Computed values

Q: What does DFT (r2SCAN) give for chlorine interstitial at the 90° Shockley partial in cubic germanium (Fd-3m, no. 227) (Burgers vector 1/6⟨112⟩, line along ⟨110⟩, glide plane (111), core structure: glide set, with the double-period reconstruction, one defect per 16.1 Å of line)?
A: The distance from Cl to its nearest atom (in the bulk, charge +1) is 2.27 Å and the Löwdin charge of Cl (in the bulk, charge +1) is -0.06 e.